Yb2Ni4As3P [Amm2] by HSE06 => V/N 15.6 A^3/atom
cubic potassium barium antimonide KBaSb [F-43m], (110) facet, 17.3 Å film by r2SCAN => electron affinity (EA) 1.94 eV
trigonal As2Ga3Sb [P31m], point defect Te_As (site 2 of 2), 1 in 12 by HSE06 (remark: doubtful) => ΔE_sub 0.97 eV
tetragonal intermetallic Mg4NbPd5 [P4/mmm], (110) facet, 8.3 Å film by PBEsol => average DOS within approximately ±0.2 eV of the Fermi level 0.555 states/eV per atom
Ru2CoCu [P-6m2], (11-20) surface, 5.2 Å film by HSE06 => average DOS within approximately ±0.2 eV of the Fermi level 0.437 states/eV per atom, spin polarization near E_F -13.88 %, highest spin magnetic moment among all atomic sites 2.261 μ_B
orthorhombic intermetallic IrNiRhAl4 [Amm2] by HSE06 => V/N 14.2 A^3/atom
NaICl2 [R-3m], neutral Na vacancy, 28-atom cell, from the pure elements by r2SCAN => defect formation enthalpy ΔH_f 3.84 eV
triclinic AgF12P2 [P-1], two-dimensional (2D) nanosheet, 2 layers by rVV10 => WF 9.59 eV
rock salt gallium nitride [Fm-3m], point defect Ir_Ga, 1 in 27 by r2SCAN => ΔE_sub 2.42 eV
cubic cesium sodium titanium fluoride Cs2NaTiF6 [Fm-3m], (110) facet, 9.3 Å film by HISS (remark: doubtful: this k-mesh is coarse for a metal) => electron affinity (EA) 1.33 eV
hexagonal intermetallic Nb2CuZn3 [P63/mmc], point defect Li_Zn, 1 in 18 by r2SCAN => average DOS within approximately ±0.4 eV of the Fermi level 0.832 states/eV per atom
V2Pt9Ag [P4/mmm], Ni substituting for Pt (site 1 of 4), 1 in 18 by PBEsol => ΔE_sub 0.28 eV
tetragonal titanium tantalum niobium carbide TiTa2NbC4 [I-4m2], (100) facet, 6.6 Å film by r2SCAN => mean nearest-neighbor separation 2.143 angstrom, film thickness (nucleus to nucleus) 4.572 angstrom, separation of the closest pair of atoms 2.065 angstrom
tetragonal CuFeSe2 (copper iron selenide) [P-42m] by N12 => highest spin magnetic moment among all atomic sites 2.897 μ_B
trigonal Mo3Se2Te6Ti [P3m1] by r2SCAN+rVV10 => ΔH_f -0.51 eV per atom
trigonal TaB2 (tantalum diboride) [P-3m1], point defect Ga_Ta, 1 in 18 by r2SCAN+rVV10 => ΔE_sub 4.13 eV
Ti5O9 [P-1], Ca substituting for Ti (site 5 of 6), 1 in 10 by PBEsol => average DOS within approximately ±0.4 eV of the Fermi level 0.441 states/eV per atom, cell spin magnetic moment 0.000 μ_B, highest spin magnetic moment among all atomic sites 0.000 μ_B
tetragonal ordered Sr0.5Ca0.5TiO3 [I-42m] by HSE06 => computed minimum direct band gap 3.605 eV
monoclinic intermetallic MnCo4Ni8 [C2/m], (100) facet, 11.7 Å film by r2SCAN => average DOS within approximately ±0.2 eV of the Fermi level 0.916 states/eV per atom, spin polarization near E_F -69.43 %, highest spin magnetic moment among all atomic sites 3.596 μ_B
tetragonal ordered Cd0.5Zn0.5GeAs2 [I-4] by r2SCAN => V/N 23.8 A^3/atom
monoclinic CoH2O5S [C2/c] by OFR2 => highest spin magnetic moment among all atomic sites 2.663 μ_B
orthorhombic lead cadmium sulfide Pb2CdS3 [Cmcm] by PBEsol (remark: without LO-TO splitting) => highest Γ-point phonon frequency 259 1/cm
intermetallic Fe7Ni3, thin film exposing the (100) face, about 13 Å thick ({110} on the underlying cubic axes) by HSE06 => WF 4.23 eV
tetragonal intermetallic Fe4CoPt3 [I4/mmm], (100) facet, 7.5 Å film by r2SCAN => WF 4.82 eV
trigonal intermetallic Y6RuGa2 [P31m], neutral point defect Ru_Y (12-fold site), 27-atom cell by HSE06 (remark: doubtful: the average over energy may be far from the value at the Fermi level itself, and can even change the other way) => average DOS within approximately ±0.4 eV of the Fermi level 0.606 states/eV per atom
cubic ordered Ta0.25Nb0.75Co2Ga [Pm-3m] by PBEsol => magnetic moment per atom 0.50 Bohr magnetons per atom
orthorhombic lanthanum cerium indium germanide LaCe3In2Ge4 [Amm2] by MACE-MPA-0 (machine-learned potential) => transverse wave speed c_T in a polycrystalline solid 2.061 km/s, elastic-constant Debye temperature T_D 233.7 K
rhombohedral zinc aluminum oxide Zn3Al2O6 [R3m], neutral point defect V_Zn (site 1 of 3), 44-atom cell, from the pure elements by PBEsol => defect formation enthalpy ΔH_f 5.64 eV
triclinic F2MgMn2O8P2 [P1], neutral point defect V_Mn (site 2 of 2), 30-atom cell by BEEF-vdW (remark: doubtful) => computed largest spacing between adjacent energy levels near the Fermi level 0.502 eV
rhombohedral ordered SrSi0.5Ge0.5H6 [R-3m] by WC (remark: doubtful: it includes the strain energy of another functional's geometry) => SrGeH6–SrSiH6 mixing energy (R-3m endmembers as reference) 0.969 meV/atom
hexagonal intermetallic IrAl3 [P63/mmc], point defect Ga_Al (11-fold site), 1.85% Ga by r2SCAN => length of lattice vector a 4.271 angstrom, lattice parameter c 7.745 angstrom, average bond length at the dopant site (11 nearest neighbors) 2.757 angstrom, change in average atomic volume 0.039 %
Cr23C6 [Fm-3m], Ge substituting for Cr (12-fold site), 1 in 23 by r2SCAN => average DOS within approximately ±0.4 eV of the Fermi level 0.746 states/eV per atom